Task: estimate the DFT (r2SCAN) result for hafnium monocarbide in Fm-3m (tensile loading in the [111] direction, uniaxial stress state).
Answer: true tensile stress (at 1% tensile strain) 4.51 GPa, true tensile stress (at 2.5% tensile strain) 11.3 GPa, true tensile stress (at 5% tensile strain) 22.3 GPa, true tensile stress (at 7.5% tensile strain) 32.9 GPa, true tensile stress (at 10% tensile strain) 42.7 GPa and true tensile stress (at 12.5% tensile strain) 51.8 GPa

Q: What does DFT (r2SCAN) give for an ordered alloy with Rh on 1 of 16 Mo sites in Mo in Im-3m (neutral Mo15Rh cell of symmetry Pm-3m, in tension along [100], other stresses relaxed)?
A: The true tensile stress (at 12.5% tensile strain) is 25.0 GPa, the true tensile stress (at 13.8% tensile strain) is 24.3 GPa and the true tensile stress (at 15% tensile strain) is 23.6 GPa.

Task: estimate the RPBE result for germanium monotelluride in R3m (polar rhombohedral phase, uniaxial tensile stress along [10-11], lateral stresses relaxed).
Answer: true tensile stress (at 12.5% tensile strain) 0.78 GPa

Task: estimate the DFT (PBEsol) result for BaZrO3 in Pm-3m (cubic perovskite structure, in tension along [100], other stresses relaxed) (remark: past the first instability in r2SCAN).
Answer: true tensile stress (at 5% tensile strain) 11.3 GPa, true tensile stress (at 7.5% tensile strain) 14.9 GPa, true tensile stress (at 10% tensile strain) 17.6 GPa, true tensile stress (at 12.5% tensile strain) 19.5 GPa, true tensile stress (at 15% tensile strain) 20.8 GPa and true tensile stress (at 17.5% tensile strain) 21.5 GPa

Q: What does RPBE give for aluminium phosphide in F-43m (tensile loading in the [110] direction, uniaxial stress state)?
A: The true tensile stress (at 1% tensile strain) is 1.21 GPa, the true tensile stress (at 2.5% tensile strain) is 2.94 GPa, the true tensile stress (at 5% tensile strain) is 5.58 GPa, the true tensile stress (at 7.5% tensile strain) is 7.95 GPa, the true tensile stress (at 10% tensile strain) is 10.0 GPa and the true tensile stress (at 12.5% tensile strain) is 11.8 GPa.

Task: estimate the DFT (PBEsol) result for a periodically ordered alloy containing 1 Cr_Cu per 16 Cu lattice sites in copper in Fm-3m (neutral Im-3m Cu$_{15}$Cr cell, [110] uniaxial tensile loading, all other stresses relaxed to zero).
Answer: true tensile stress (at 1% tensile strain) 1.47 GPa, true tensile stress (at 2.5% tensile strain) 3.22 GPa, true tensile stress (at 5% tensile strain) 5.02 GPa, true tensile stress (at 6.2% tensile strain) 5.39 GPa, true tensile stress (at 7.5% tensile strain) 5.50 GPa and true tensile stress (at 8.1% tensile strain) 5.44 GPa

Task: estimate the DFT (PBEsol) result for indium sesquioxide in Ia-3 (bixbyite, tensile strain along [110] with the remaining stresses zero).
Answer: true tensile stress (at 15% tensile strain) 15.7 GPa, true tensile stress (at 16.2% tensile strain) 15.4 GPa and true tensile stress (at 17.5% tensile strain) 14.5 GPa

Q: What does DFT (PBEsol) give for aluminum nitride in F-43m (tensile loading in the [100] direction, uniaxial stress state) (remark: past the first instability in r2SCAN)?
A: The true tensile stress (at 22.5% tensile strain) is 59.0 GPa, the true tensile stress (at 25% tensile strain) is 65.3 GPa, the true tensile stress (at 27.5% tensile strain) is 71.2 GPa, the true tensile stress (at 30% tensile strain) is 76.3 GPa, the true tensile stress (at 32.5% tensile strain) is 80.6 GPa and the true tensile stress (at 35% tensile strain) is 84.2 GPa.

Task: estimate the DFT (r2SCAN) result for dinickel silicide in Pnma (structure type Co$_2$Si, lattice parameters b < a < c, [100] tensile test under uniaxial stress conditions).
Answer: true tensile stress (at 1% tensile strain) 1.42 GPa, true tensile stress (at 2.5% tensile strain) 3.13 GPa, true tensile stress (at 3.8% tensile strain) 3.92 GPa, true tensile stress (at 4.4% tensile strain) 4.22 GPa, true tensile stress (at 5% tensile strain) 4.47 GPa and true tensile stress (at 6.2% tensile strain) 4.66 GPa

Q: What does DFT (PBEsol) give for palladium in Fm-3m (tensile loading in the [111] direction, uniaxial stress state) (remark: past the first instability in r2SCAN)?
A: The true tensile stress (at 25% tensile strain) is 26.4 GPa, the true tensile stress (at 27.5% tensile strain) is 26.5 GPa, the true tensile stress (at 30% tensile strain) is 26.3 GPa and the true tensile stress (at 32.5% tensile strain) is 25.8 GPa.

Task: estimate the DFT (r2SCAN) result for rhodium aluminide in Pm-3m (tensile loading in the [100] direction, uniaxial stress state) (remark: past the first instability in r2SCAN).
Answer: true tensile stress (at 27.5% tensile strain) 28.7 GPa, true tensile stress (at 30% tensile strain) 30.6 GPa, true tensile stress (at 32.5% tensile strain) 32.6 GPa, true tensile stress (at 35% tensile strain) 34.7 GPa, true tensile stress (at 37.5% tensile strain) 36.8 GPa and true tensile stress (at 40% tensile strain) 38.7 GPa

Q: What does DFT (r2SCAN) give for an ordered alloy with Si on 1 of 8 Ti sites in TiN in Fm-3m (neutral Ti7SiN8 cell of symmetry Fm-3m, in tension along [100], other stresses relaxed)?
A: The true tensile stress (at 13.8% tensile strain) is 33.6 GPa.